Computed values

Compound	Space group	Functional	Remark	Energy relative to the composition-weighted average of PtCu3Al4 and PtCo3Al4 in their Im-3m forms [meV per atom]
tetragonal PtCo2CuAl4	I4/mmm, #139	DFT (PBEsol)	doubtful: the cell and its end members may not have kept one structure	3.484